Si(100)-(2×1), with one H on each dimer atom, band of the C-H stretch of CH2 bonded to C and N (the 2nd highest in wavenumber of 4 such; 3 modes per cell) at the reacting site after the step Si-H* + Hf(NEt2)4 → Si-Hf(NEt2)3* + HNEt2, 1.2 nm² cell
functional: rev-vdW-DF2
remark: the product may have lower forms
mean length of the bonds involved in the stretch: 1.111 Å

Ir(100) with adsorbed CF₃CHO
functional: rev-vdW-DF2
d_min(O–Ir), adsorbate O to surface Ir: 2.13 Å
d_min(C–Ir), adsorbate C to surface Ir: 2.11 Å
d_min(H–Ir), adsorbate H to surface Ir: 1.81 Å
d(O–C) in the adsorbate: 1.42 Å
d(C–H) in the adsorbate: 1.23 Å
adsorbate C–C bond length: 1.55 Å

hexagonal La2O3 (P-3m1), Hf on La's site next to Hf on La's site, charge -1, spin 1/2, about C1 symmetry, nucleus: La with 7 O at 2.37 to 3.10 Å, with the most spin
functional: DD-PBE0 on HSE06 geometries
remark: this charge is never the stable one; the cell is far too small for this state
∫(ρ↑ − ρ↓) dV over the atom's Voronoi cell: 0.136 electrons

diffusion of H along the (11-21)[1-100] symmetric tilt GB in hcp Ru
functional: r2SCAN
remark: this method missed its lab check
energy of substitutional H relative to the lowest-energy H configuration there: 1.46 eV
interstitial H energy relative to the most stable H site there: 0.00 eV

aqueous-phase ligand exchange equilibrium [Au(C₃H₄N₂)(H₂O)₃]³⁺ + C₃H₄N₂ ⇄ [Au(C₃H₄N₂)₂(H₂O)₂]³⁺ + H₂O, ligand, in any protonation state: imidazole
functional: ωB97M-V/SMD//B3LYP-D4 with no outer waters
remark: this method missed its lab check; the method's mean absolute error on like measurements is 9.3 log units
log K for binding at 25 °C: 19.9
standard Gibbs energy of reaction (ΔrG°) at 25 °C: -113.9 kJ/mol

α-cristobalite SiO₂(101) surface with 4.9 single silanol groups per nm², surface O atom (bonded to H and Si, and to Hf of the adsorbate; level with the adsorbate-free surface's top heavy atom) beside the adsorbed product of the step O-Hf(NEtMe)3* + H2S → O-Hf(NEtMe)2(SH)* + HNEtMe (earlier: Hf(NEtMe)4 binds at O-H and loses NEtMe as HNEtMe), coverage 0.61 per nm²
functional: r²SCAN ΔSCF on r²SCAN+rVV10 geometries
remark: its lab check passed, but had no case like this; the product may have lower forms
binding energy Eb of the oxygen 1s level with respect to the vacuum level of the surface without adsorbates (calibrated to one measured line): 538.93 eV
EB(O 1s) − EB(substrate O 1s): 0.96 eV
initial-state contribution to the substrate-referenced oxygen 1s binding-energy shift: 0.87 eV
final-state contribution to the O 1s core-level shift relative to the substrate peak: 0.09 eV

the reaction CH3N(CH2)NH* → CH3N(CH)NH* + H* on Pt(111)
functional: harmonic transition-state theory on RPBE//rev-vdW-DF2
log10 of the rate constant of the forward reaction in s⁻¹ at 200 °C: 13.0
log10 of the rate constant of the forward reaction in s⁻¹ at 300 °C: 13.1
log10 of the rate constant of the forward reaction in s⁻¹ at 400 °C: 13.1
log10 of the reverse rate constant in s⁻¹ at 300 °C, per site at unit coverages: 8.6

monoclinic HfO₂ (P2₁/c), Se_O center, charge -1, spin 1/2, on the O site with 3 Hf at a mean 2.08 Å, about C1 symmetry, nucleus: Se with 4 Hf at 2.45 to 2.96 Å and 3 O at 2.66 to 2.78 Å, part of the defect, 2.47 Å from the atom with the most spin
functional: PBEsol on HSE06 geometries
∫(ρ↑ − ρ↓) dV over the atom's Voronoi cell: 0.012 electrons

Ge(111), with one H on each top Ge atom, etch step (*Ge)GeH(OH)2 + HF(g) → *GeH + GeHF(OH)2(g) (HF breaking the last Ge-Ge back bond), 1.25 nm² cell
functional: transition-state theory on HSE06-D3(BJ)//r²SCAN+rVV10 with a ωB97M-V cluster correction
remark: r2SCAN+rVV10 missed its lab check on barriers
log10 of the reaction rate per free site in s⁻¹ from the gas phase at 1 Torr and 25 °C: -23.4
log10 of the reaction rate per free site in s⁻¹ from the gas phase at 1 Torr and 250 °C: -12.2
log10 of the reaction rate per free site in s⁻¹ from the gas phase at 1 Torr and 600 °C: -6.2
common logarithm of the rate coefficient in s⁻¹ for crossing the barrier from the adsorbed state at 25 °C: -20.0
common logarithm of the rate coefficient in s⁻¹ for crossing the barrier from the adsorbed state at 250 °C: -5.9
common logarithm of the rate coefficient in s⁻¹ for crossing the barrier from the adsorbed state at 600 °C: 1.7

reaction of HF with Ge(OH)–OGeOH (model compound for GeO) that cleaves the Ge–O linkage in aqueous solution, 3 further explicit waters, etchant at 1 mol/L, an alternative to the lowest path found, associative path
functional: PBE0-D3(BJ)/SMD//B3LYP-D4
remark: this method missed its lab check; rough, as a constrained structure stands in for a saddle
Gibbs free energy barrier at 25 °C (largest rise from the reactants or any preceding minimum): 27.5 kJ/mol

ordered Hf₀.₅Zr₀.₅O₂ (Pc), (Al_Zr + W_Hf) complex, polar orthorhombic phase, Hf and Zr in alternate (001) planes, charge -1, spin 1, about C1 symmetry, nucleus: Hf with 7 O at 2.05 to 2.25 Å, 3.53 Å from the atom with the most spin
functional: HSE06
remark: hardly checked against measurements for such a metal; the isotropic part lacks core polarization
¹⁷⁷Hf A-tensor eigenvalue of smallest magnitude: 4.32 MHz
principal component of A(¹⁷⁷Hf) with the second-largest magnitude: 4.54 MHz
¹⁷⁷Hf principal hyperfine coupling constant (largest in magnitude): 5.34 MHz

cubic Rh (Fm-3m), random substitution of rhodium by fluorine, 5.8 per 100 lattice sites
functional: PBEsol
remark: many defects may have changed form on relaxing
crystallographic density Dx: 12.1 g/cm^3
relative volume difference from the pristine crystal with the same number of sites (uncertain by 0.5 percentage points or more): -0.3 %

amorphous In-Ga oxide (In:Ga = 2:1), O atom (bonded to 1 In and 2 Ga; 2.75 Å from the defect) at an O vacancy (charge 0; the missing O was bonded to 1 In and 2 Ga; nearest metals In at 1.5 Å, Ga at 1.9 Å, In at 3.2 Å, Ga at 3.2 Å and Ga at 3.4 Å)
functional: LAK on r²SCAN geometries
remark: such values missed their lab check; a learned potential made the glass; includes a lasting rearrangement of the glass; the sign means little, as η is near 1
NQCC C_Q for ¹⁷O: -4.24 MHz

NbOI₂-structured monolayer NbOBr₂, at +2% strain along the metal-oxygen chain axis with the other axis held, uniform polarization reversal at fixed lattice, s is the path length over all atoms
functional: r²SCAN+rVV10
remark: not checked against measurements
polar metal displacement dM along the metal–oxygen chain at reaction coordinate s = 0.07 Å: 0.17 Å
polar metal displacement dM along the metal–oxygen chain at reaction coordinate s = 0.13 Å: 0.14 Å
polar metal displacement dM along the metal–oxygen chain at reaction coordinate s = 0.21 Å: 0.09 Å
polar metal displacement dM along the metal–oxygen chain at reaction coordinate s = 0.3 Å: 0.02 Å
polar metal displacement dM along the metal–oxygen chain at reaction coordinate s = 0.4 Å: 0.00 Å

one CO molecule on suspended monolayer h-BN containing an 16-atom pore of four rings fused as in pyrene, edged by 10 atoms each terminated with one H, the relaxed defect's two sides differ, and one is called the upper
functional: HSE06-D3(BJ) on r²SCAN+rVV10 geometries
remark: r2SCAN+rVV10 missed its lab check on the few such cases measured; partly strain, at r2SCAN+rVV10's lattice constant
translocation barrier from the upper-side physisorption well: 0.047 eV

Cu adatom on Re(0001)
functional: r²SCAN+rVV10
distance to the closest Re atom at the transition state for the easiest surface hop: 2.47 Å
height h at the TS of the most favorable hop, above the top atom of the clean surface: 2.03 Å
Bader charge at the saddle point of the lowest-barrier hop: 0.00 e
abs(μ_spin) on the adatom (Hirshfeld, easiest-hop saddle): 0.00 μ_B

N at the (530)[001] Σ17 symmetric tilt GB in bcc W, one solute atom per 0.88 nm²
functional: PBEsol
remark: the same calculation in r2SCAN missed its lab check
minimum segregation energy over all sites, relative to an interstitial site in bulk W (negative if bound): -2.49 eV

gaseous Sn(iPr), name: isopropyltin
functional: G0W0@ωB97X-D3(BJ)//ωB97X-D3(BJ)
remark: not checked against measurements
binding energy of the occupied level numbered 13 from the HOMO, degenerate sets counted once: 19.0 eV
binding energy of the occupied level numbered 14 from the HOMO, degenerate sets counted once: 22.3 eV
binding energy of the occupied level numbered 15 from the HOMO, degenerate sets counted once: 24.6 eV

clean cubic TaN(100) in a distorted geometry, surface Ta atom (bonded to 5 N, and to S of the adsorbate; 0.6 Å below the adsorbate-free surface's top heavy atom) beside intact adsorbed BuSH, coverage 0.65 per nm²
functional: RPBE ΔSCF on r²SCAN+rVV10 geometries
remark: its lab check passed, but had no case like this; the thin slab distorts; the surface is metastable, as it has a lower form; the slab is probably too thin, so it may be 0.4 eV off
EB(Ta 4f7/2) − EB(substrate Ta 4f7/2): -0.22 eV

O vacancy near the interface of orthorhombic HfO₂(100) on amorphous Al₂O₃, 0.7 Å into the amorphous Al2O3 from interface 1, total charge 0, reaction: the O vacancy + H2 → 2 H on its cations
functional: r2SCAN
remark: one path at one site in one model; may include a change elsewhere in the stack; not checked against measurements
formation energy of the final state from the neutral site and gas-phase H₂: -1.20 eV

pristine (100) facet of TiN, one impact of a neutral 50 eV Ar atom, incident along the normal, on a line that passes 0.63 Å from N at the top and 1.49 Å from Ti 0.2 Å below the top, slab at 0 K
functional: r²SCAN molecular dynamics
remark: not checked against measurements; one trajectory, not a mean
final translational energy E_f of scattered Ar: 9.11 eV
ratio of outgoing to incoming kinetic energy for scattered argon: 18.2 %
polar emission angle of reflected argon, measured from the target normal: 22 °
deflection angle of the reflected Ar from its incoming direction: 158 °

Te-site-doped CdTe (F-43m) with 9.0×10²⁰ P atoms per cm³ (6.25% of that sublattice), periodic array of neutral dopants, at the undoped r2SCAN+rVV10 lattice, no spin-orbit coupling
functional: HSE06 on r²SCAN geometries
remark: not checked against measurements
Fermi level position below the valence band maximum of the undoped host at the same hole concentration with a jellium background: 0.209 eV

Pt(MeCp)Me3 adsorbed on bare In0.5Ga0.5As(110), coverage 0.69 per nm², intact
functional: r²SCAN+rVV10
remark: partly dissociated, with a bond stretched by over 18%; the alloy is an ordered stand-in
d_min(Pt_ads-As_surf): 2.64 Å
d_min(C_ads-Ga_surf): 2.13 Å
largest change in Pt-C bond length on adsorption: 1.689 Å
largest change in carbon-carbon bond length on adsorption: 0.059 Å

a 2-atom Ag cluster on bare RuAl(110), lowest form found, unreacted with the surface
functional: r²SCAN+rVV10
remark: this method missed its lab check; the program warned about an electronic state; the slab's magnetism may be an artefact
average adatom–adatom binding energy per atom of the cluster, isolated-adatom reference (positive = attractive): 0.14 eV
detachment energy of one atom to an isolated adatom: 0.29 eV
formation energy per atom relative to the bulk metal: 0.25 eV
cohesive energy per atom of the adsorbed cluster, including its bonding to the surface, vs. free atoms (positive = bound): 2.92 eV

HfSiO4 (I41/amd), Al on Si's site next to B on Si's site, in its lowest form at each charge
functional: HSE06
remark: not checked against measurements
relaxation volume in charge state -1 with the Fermi level at the valence band maximum: -0.7 Å^3
Ω_rel for q = -1 with EF at the conduction-band minimum: -4.6 Å^3

amorphous phase of In-Ga-Zn-O with 1:3:2 cation stoichiometry, nearest metal to an H on metal at an O vacancy holding one H (charge -1; with two electrons trapped on metals)
functional: HSE06 on r²SCAN geometries
remark: such values missed their lab check; a learned potential made the glass; some sites may ionize in a larger cell; some sites include a lasting rearrangement of the glass; most sites are probably less stable than at charge +1
average absolute value of e²qQ/h (C_Q) for ⁷¹Ga at 15 such sites occupied by gallium: 20.4 MHz
min abs(C_Q) of ⁷¹Ga for 15 sites with Ga as that atom: 9.1 MHz
greatest absolute value of e²qQ/h (C_Q) for ⁷¹Ga among 15 such sites occupied by gallium: 32.8 MHz
⁷¹Ga NMR C_Q magnitude spread (1σ, 15 sites where that atom is Ga): 7.7 MHz
mean absolute ⁷¹Ga quadrupolar coupling constant C_Q for the 11 GaO_3H_1 sites: 22.2 MHz
mean absolute ⁷¹Ga quadrupolar coupling constant C_Q for the 4 GaO_4H_1 sites: 15.5 MHz

saddle point for the gas-phase SiF₄ + Si₂Cl₆ → SiCl₃SiF₃ + SiCl₃F silylation reaction, singlet path
functional: ωB97X-D3(BJ)
abs(ν_imag): 203 cm^-1
length of the additional Si–Si bond between the two reactants: 2.97 Å
Mayer bond order for the extra Si-Si bond linking the two reactants: 0.15
sum of Hirshfeld atomic charges Σq over the fragment from reactant 1: 0.03 e

As₂Se₃ in non-crystalline form, reaction As-As + H2 → As-H + H-As of one molecule with one As-As bond, at one 2.51 Å bond picked for a low transition state and as typical, with the attacked As bonded to 1 Se and 2 As, and the leaving As to 2 Se and 1 As at angles of 89° and 107° to the bond
functional: PBE0-D3(BJ) on r²SCAN+rVV10 geometries
remark: not checked against measurements; a learned potential made the glass
E(pre-reaction complex) − E(empty glass) − E(free molecule): 0.02 eV

zinc-blende ZnS (F-43m), Na on Zn's site next to a vacancy of S, charge -1, atom: Zn with 3 S at 2.36 to 2.45 Å, 2 Zn at 3.00 Å and 1 Na at 3.15 Å, 1.9 Å from the defect
functional: PBEsol ΔSCF on r²SCAN geometries
remark: such values missed their lab check, which had only other elements
Zn 2p core-level binding energy shift from the defect-free crystal: -0.27 eV

the product complex of the gas-phase ligand exchange RuCl4 + AlH(CH3)2 → RuHCl3 + Al(CH3)2Cl, singlet
functional: ωB97X-D3(BJ)
remark: a ground state's spin is unsure; spin-contaminated
ΔS(298 K, 1 bar) relative to separated reactants: -168.9 J/(mol K)

fluorite PtAl2(110) with 8.1 O atoms per nm², deposited at random and annealed, mean of 2 samples, 148 Å² surface cell
functional: r2SCAN
mean Al–O bond distance across the interface between added atoms and substrate: 1.80 Å

ring adsorbate cyclo[CH₂CH₂CHCHCH₂CHCHCH] on θ-CuAl₂(101) (Al/Cu-terminated)
functional: rev-vdW-DF2
d_min(C–Al), adsorbate C to surface Al: 2.03 Å
d_min(C–Cu), adsorbate C to surface Cu: 2.31 Å
r_max(C–C), adsorbate-internal bonds: 1.55 Å